Computed values

At the HSE06 with spin-orbit coupling level, the strontium indium arsenide SrIn2As2 (#194) shows a band gap by HSE06 with spin-orbit coupling of 0.45 eV and an inversion energy by HSE06 (negative if inverted) of 0.45 eV.
At the HSE06 with spin-orbit coupling level, rhombohedral antimony triselenide shows a band gap by HSE06 with spin-orbit coupling of 0.00 eV, an inversion energy by HSE06 (negative if inverted) of -0.02 eV and a topological band gap by HSE06 of 0.00 eV.
At the HSE06 with spin-orbit coupling level, RaPbO3 (I4/mcm) shows a band gap by HSE06 with spin-orbit coupling of 0.00 eV and an inversion energy by HSE06 (negative if inverted) of 0.07 eV.
According to HSE06 with spin-orbit coupling, SrCaIn4Sb2As2 (P-3m1) has a band gap by HSE06 with spin-orbit coupling of 0.17 eV and an inversion energy by HSE06 (negative if inverted) of 0.17 eV.